Zr2BiTe in P-6m2, hexagonal / r²SCAN / ρ: 8.51 g/cm^3 / energy relative to the most stable decomposition products: 108 meV per atom / crystal binding energy relative to isolated atoms: 4.63 eV atom⁻¹ / density of states at the Fermi level: 0.75 per eV per atom
Tl2CoI4 in P2_1, monoclinic / r²SCAN / maximum local magnetic moment: 2.45 Bohr magnetons / Js: 0.00 T / energy by which FM order is favored over the best competing order: -1 meV per magnetic atom
CrSBr in Pmmn, start: HSE06 / DFT (HSE06) / HSE06 starting-point band gap for G0W0: 1.84 eV
Cs2GeI2Br4 in I4/mmm, tetragonal / r²SCAN+rVV10 / mean atomic volume: 36.1 Å3/atom
Ag2RuTaO6 in R-3 / r²SCAN / ρ: 8.48 g/cm^3 / crystal binding energy relative to isolated atoms: 5.18 eV atom⁻¹ / density of states at the Fermi level: 0.066 per eV per atom
CsNaRu2O6 in C2/m, monoclinic / r²SCAN+rVV10 / mean atomic volume: 16.9 Å3/atom
VNS4 in P-1, triclinic / r²SCAN+rVV10 / maximum local magnetic moment: 1.01 Bohr magnetons / Js: 0.00 T / energy by which FM order is favored over the best competing order: -147 meV per magnetic atom
LuO(SeH) in P4/nmm, tetragonal / r²SCAN+rVV10 / calculated energy band gap: 2.71 eV